When Ni3AlO6 (space group P-3m1) is calculated with r2SCAN+DMFT at 600 K, the magnetic ions' share of the states at the poorer edge of that gap is 0.00 %. When MgMnF$_5$ (space group C2/c) (double counting: following, bands: pbesol, kelvin: 600) is calculated with PBEsol+DMFT at 600 K, the magnetic ions' share of the states at the poorer edge of that gap is 81 %. When rhombohedral perovskite PrNiO$_3$ is calculated with r2SCAN+DMFT at 600 K (remark: 4f levels left out), the magnetic ions' share of the states at the poorer edge of that gap is 0.00 %. We ran r2SCAN+DMFT at 600 K on ZnNi$_9$O$_{10}$ (space group P$\bar{1}$) and found that its magnetic ions' share of the states at the poorer edge of that gap is 0.00 %.